DFT results

[DFT (LDA)] B11 ZrAg: D(E) averaged from about 0.2 eV below to about 0.2 eV above EF = 0.545 states/eV per atom, mean carrier speed at the Fermi energy = 5.147 10⁵ m/s
[DFT-r2SCAN] rutile-type iridium oxide, at 6 GPa: D(E) averaged from about 0.2 eV below to about 0.2 eV above EF = 0.463 states/eV per atom, orientationally averaged unscreened plasma frequency = 3.978 eV, in-plane Drude plasma frequency = 4.306 eV, ħω_p,c = 3.226 eV, mean ρ0 × λ over crystal directions = 11.89 10⁻¹⁶ Ω m², basal-plane resistivity scaling figure of merit (ρ0λ) = 10.58 10⁻¹⁶ Ω m²